Computed values

Compound	Symmetry	Method	Remark	Energy difference ΔE with respect to the I4mm phase [meV atom⁻¹]
intermetallic AuSnBi	R-3m	DFT-LDA	doubtful: it includes the strain energy of another functional's geometry	41.24
intermetallic MgPtGa	P63/mmc	RPA@r2SCAN	-	-64.49